When an N atom (bonded to 2 C and Hf) of intact adsorbed HfCp(NMe2)3 on fluorinated monoclinic HfO2(001) surface with 7.6 bridging F atoms per nm² (adsorbed at an areal density of 0.95/nm²) is calculated with r2SCAN on r2SCAN+rVV10 geometries (remark: one of several forms of this termination; the surface is metastable, as it has a lower form), the Bader charge of N (ground state) is -1.23 e, the Bader charge of N (with the core hole, counting its charge) is -1.17 e and the adsorbate's gain of Bader electrons with the core hole (which overstates the charge transfer) is 0.17.
We ran r2SCAN on r2SCAN+rVV10 geometries on an N atom (in C6H17N3Zr; bonded to 2 C and Zr; one of 2 alike) of the adsorbed product of the step O-Zr(NMe2)3* + O → O-Zr(NMe2)2(NMeCH2)* + OH (earlier: Zr(NMe2)4 binds at O-H and loses NMe2 as HNMe2) on α-cristobalite SiO2(101) with 4.9 single silanols per nm² (coverage 0.61 per nm²) (remark: the product may have lower forms) and found that its Bader charge of N (ground state) is -1.28 e, its Bader charge of N (with the core hole, counting its charge) is -1.21 e, its adsorbate's gain of Bader electrons with the core hole (which overstates the charge transfer) is 0.11 and its range of the initial-state N 1s shifts over the like atoms (highest less lowest) is 0.19 eV.
When a surface N atom (bonded to 5 Ti, and to Zn of the adsorbate; level with the adsorbate-free surface's top heavy atom) beside intact adsorbed ZnMe2 on clean TiN(100) (adsorbed at an areal density of 0.86/nm²) is calculated with r2SCAN on r2SCAN+rVV10 geometries, the Bader charge of N (ground state) is -1.79 e and the Bader charge of N (with the core hole, counting its charge) is -1.50 e.